Task: estimate the r²SCAN+rVV10 result for a surface O atom (bonded to H and Si, and to Al of the adsorbate; donating an H bond to O; level with the adsorbate-free surface's top heavy atom) beside intact adsorbed AlMe3 on α-quartz SiO2(10-10) with 7.6 vicinal silanols per nm² (coverage 0.76 per nm²).
Answer: bond distance R(O–H) 1.01 Å, bond distance R(O–Si) 1.64 Å, O–Al bond length to the adsorbate 1.97 Å and donated H-bond length (H···O) 1.56 Å